formula; space group; case; theory; net spin moment [Bohr magnetons per atom]
NaRuPb2O6; P21/c; (001) surface, 4.0 Å film; DFT-PBEsol; 0.1
ordered KNa1.5Li0.5NiO2; C222; -; hybrid DFT (HSE06); 0.2
ZrMnZnCu3; R3m; -; hybrid DFT (HSE06); 0.7
Sc5TiIn6 (001); Immm; 19.9 Å thick film; HISS; 0.3
Cr3Ru; P4/mmm; -; DFT-PBEsol; 0.2
Sr3Mn2NiO9; P-3m1; -; hybrid DFT (HSE06); 0.4
WTi2O6 (10-10); P-31m; 4.3 Å thick film; DFT-PBEsol; 0.1
PtNi2 (010); C2/m; 7.3 Å thick film; DFT (r2SCAN); 0.7
FeIr2Rh; I4/mmm; -; hybrid DFT (HSE06); 1.0
Ca4MnHgO6; C2/m; -; hybrid DFT (HSE06); 0.4
Pd2Ni (100); I4/mmm; 5.4 Å thick film; optB88-vdW; 0.5
Rb2TiF5 (010); Immm; 15.8 Å thick film; DFT-PBEsol; 0.1
UHg2; P6/mmm; -; PBEsol+SOC; 1.0
FrCrSe2 (11-20); R3m; 5.8 Å thick film; DFT (r2SCAN); 0.8
SmB2C2; P4/mbm; -; PBEsol+SOC; 1.1
CoTi2Se4 (001); C2/m; 10.7 Å thick film; DFT-PBEsol; 0.1